DFT results

When benzene adsorbed on bare Ge(100), with buckled dimers (p(2×2)) (coverage 0.78 per nm², intact) is calculated with r²SCAN+rVV10, the Q_Bader(adsorbate), net is -0.53 e and the E_vac(after adsorption) − E_vac(before adsorption) is -0.33 eV.